Simulation summary

r²SCAN+rVV10 predicts that Nb on Al's site in AlSb in F-43m has a nearest-neighbor Nb-Sb distance (charge state +1) of 2.73 Å, a Nb displacement from the ideal lattice site, charge state +1 of 0.14 Å, a nearest-neighbor Nb-Sb distance (charge state 0) of 2.75 Å, a Nb displacement from the ideal lattice site, charge state 0 of 0.09 Å, a nearest-neighbor Nb-Al distance (charge state -1) of 2.83 Å and a Nb displacement from the ideal lattice site, charge state -1 of 2.50 Å.

rev-vdW-DF2 gives the band of the C-C stretch of CH bonded to two C and Ru (mixed with the bend of CH bonded to two C and Ru; the higher in wavenumber of 2 such; 2 modes per cell) at the reacting site after the step O-H* + RuCp2 → O-Ru(C5H5)* + CpH on hydroxylated m-HfO₂(-111) with 2.3 terminal and 2.3 bridging OH groups per nm² (A_cell = 1.3 nm²) (remark: not checked against measurements; the product may have lower forms) an absolute IR intensity A per cell (E-field perpendicular to the surface) of 0.3 km/mol.

HSE06 on r²SCAN geometries predicts that an O atom (bonded to 3 In and 1 Ga; 2.88 Å from the defect) at an O vacancy with one H 3.2 Å away (charge -1; as H on metal; the missing O was bonded to 3 In and 1 Ga; the metals nearest to the vacant site are Ga at 1.7 Å, In at 1.8 Å, In at 2.5 Å, Ga at 3.6 Å and Ga at 3.7 Å) in amorphous indium gallium oxide with an atomic In:Ga ratio of 1:1 (remark: such values missed their lab check; a learned potential made the glass; metals trap two of the electrons, and in HSE06 such forms are almost never as stable as charge +1) has a C_Q(¹⁷O) of 2.79 MHz.

a mean-field microkinetic model on RPBE//rev-vdW-DF2 (worse than guessing on published processes) predicts that thermal ALD of Cu on Cu(111) from Cu(P(CH₃)₃)(acac), then H₂O₂ (doses: 10 Pa for 2 s then 100 Pa for 10 s, with 5 s purges, acac: acetylacetonate) (remark: this model missed its lab check; the model has no sink for the precursor's carbon, so any that stays limits growth; saturation is unsure, as dense layers rebuild the surface; no growth of Cu; that may be false, as this functional puts deposition too far uphill) has a net growth per cycle (GPC) of Cu at 100 °C of 0.00 atoms/nm² and a net growth per cycle (GPC) of Cu at 400 °C of 0.00 atoms/nm².